DFT results

Crystal, Theory, Remark, Activation barrier from the adsorbed reactant [eV], Energy of the transition state relative to the gas-phase reactant [eV]
surface dissociation step Al(CH₃)₂Cl* + * → Al(CH₃)₂* + Cl* on Al/Ni-terminated NiAl(110), r2SCAN+rVV10//rev-vdW-DF2, the same calculation in rev-vdW-DF2 missed its lab check; the saddle has no imaginary mode on a rigid slab, 0.13, -1.15